Calculated properties

With r2SCAN, we obtain for the (010) surface of NbCuSn (space group Pnma) (3.9 Å film) a calculated Eg of 0.00 eV.

Calculations on an Al_Sn center in Mg₂SnZnO₄ (space group Pm) (1 in 4) with r2SCAN yield a length of lattice vector a of 5.373 Å, a lattice parameter b of 3.347 Å, a c of 5.682 Å, a mean distance between the dopant and its 4 nearest neighbours of 1.863 Å and a lattice volume change on a per-atom basis of -5.020 %.

With r2SCAN, we obtain for a neutral In_Ga center (site 1 of 3) in InGaAsSb (space group Cm) (36-atom cell) a calculated energy gap between occupied and unoccupied states of 0.000 eV.

With PBEsol, we obtain for a vanadium-for-Ti substitution in Li₂Ag₂TiS₄ (space group I4̄2m) (1 in 4) a net magnetic moment of the simulation cell (spin only) of 1 Bohr magnetons and a maximum spin magnetic moment on a single atom of 0.855 Bohr magnetons.

With PBEsol, we obtain for a (001)-oriented NaCl-type neptunium nitride surface (4.8 Å film) (remark: doubtful: differences from other cells or methods may come from unequal k-meshes, smearings or other settings) a maximum spin magnetic moment on a single atom of 2.823 Bohr magnetons.

With vdW-DF-cx, we obtain for Ti₂ZrNi₄Si₄ (space group Immm) (remark: doubtful: it includes the strain energy of another functional's geometry) a formation energy from the elements of -0.87 eV per atom.

Calculations on a (110)-oriented radium fluoride surface (space group Fm3̄m) (6.7 Å film) with r²SCAN+D4+SOC yield a surface energy σ of 0.52 J m⁻².

With LDA, we obtain for TiBrClI (space group P21/m) (remark: doubtful: it includes the strain energy of another functional's geometry) a formation energy from the elements of -1.79 eV per atom.

With PBEsol, we obtain for a neutral Pd_Ge center in PtPd₄InGe (space group P4/mmm) (28-atom cell) an average DOS within approximately ±0.4 eV of the Fermi level of 0.686 states/eV per atom.

Calculations on a (112̄0)-oriented nickel(II) telluride surface (space group R3m) (15.5 Å film) with r2SCAN yield a WF of 4.71 eV.

Calculations on In₂Al₂NP₃ (space group Pmm2) with r2SCAN yield a calculated widest gap in the density of states around EF of 0.480 eV and a calculated energy gap between occupied and unoccupied states of 0.480 eV.

Calculations on Se substituting for S in TeS2 (space group C2) (1 in 16) with r²SCAN+rVV10 (remark: doubtful: it includes the strain energy of another functional's geometry) yield a substitution energy of 0.06 eV.